Calculated properties

| Compound | Space group | System | Theory | Remark | Result |
|---|---|---|---|---|---|
| Ba<sub>6</sub>HfO<sub>14</sub>Zr<sub>3</sub> | Amm2 | - | DFT (r2SCAN) | - | CBM effective mass 0.55 mₑ |
| N<sub>4</sub>VW<sub>3</sub> | Fmm2 | - | SevenNet-l3i5 (machine-learned potential) | without LO-TO splitting | highest-frequency Γ mode without LO–TO splitting 625 cm-1 |
| C6H4F8N2O6 | P-1 | +1.6% biaxial strain in the (100) plane | r2SCAN+rVV10 | doubtful | direction-averaged hole mass m<sub>h</sub> (harmonic mean) 5.774 mₑ |
| La<sub>2</sub>Ru<sub>2</sub>SiSn | P4mm | - | HSE12s+SOC | - | calculated energy gap 0.00 eV |
| Co<sub>3</sub>Fe<sub>2</sub>Ga | Cmmm | - | DFT (PBEsol) | - | cell length a 3.984 Å; unit-cell parameter b 11.95 Å; unit-cell parameter c 2.851 Å; mass per unit volume 8.764 g/cc; average distance from each atom to its closest neighbor 2.422 Å |
| AgF<sub>4</sub>Sc | P4/mmm | - | DFT (r2SCAN) | - | optical reflectance for 589 nm light 6.845 %; 589 nm refractive index 1.709; optical constant k at λ = 589 nm 0.000; 193 nm refractive index 1.878; optical constant k at λ = 193 nm 0.246 |
| ordered Mg<sub>0.2</sub>Zn<sub>0.8</sub>O | Immm | - | MACE-MPA-0+D3(BJ) (machine-learned potential) | - | cell volume per atom 9.8 Å³/atom |
| Bi<sub>2</sub>FeO<sub>6</sub>Ti | R-3 | +3% (0001) biaxial strain | DFT (r2SCAN) | - | strain along the (0001) plane normal -1.407 % |
| AlBa<sub>2</sub>Pd<sub>2</sub> | Fdd2 | - | PET-OMat-S (machine-learned potential) | - | cell volume per atom 28.0 Å³/atom |
| S<sub>5</sub>Se<sub>3</sub>TaW<sub>3</sub> | Cm | -2% (100) biaxial strain | r2SCAN+D3(BJ) | - | maximum first-shell S–neighbour separation r<sub>max</sub> 2.436 Å; strain along the (100) plane normal 0.713 % |
| MnAlCl<sub>6</sub> | C2/m | - | rev-vdW-DF2 | - | formation energy from the elements -1.39 eV atom⁻¹ |
| CaPb2Se3 | I4/mmm | - | hybrid DFT (HSE06) | - | cell volume per atom 28.5 Å³/atom |
| BrCd<sub>2</sub>Cl<sub>3</sub>O<sub>4</sub>Pb<sub>4</sub> | P1 | -0.75% (010) biaxial strain | r2SCAN+rVV10 | - | direction-averaged hole mass m<sub>h</sub> (harmonic mean) 1.204 mₑ; E<sub>strained</sub> − E<sub>unstrained</sub> 0.767 meV atom⁻¹; average in-plane stress (tensile positive) -0.739 GPa |
| Mg12Zn2In3Ga | P-6 | +2% biaxial strain in the (10-10) plane | hybrid DFT (HSE06) | - | calculated energy gap 0.00 eV |
| CoRu<sub>3</sub>Si<sub>5</sub>W | P4mm | - | r2SCAN+rVV10 | - | cell volume per atom 12.2 Å³/atom |
| MnNb<sub>2</sub>Zr | P4/mmm | +4.5% uniaxial strain parallel to [110] | SevenNet-l3i5 (machine-learned potential) | - | cell volume per atom 18.1 Å³/atom |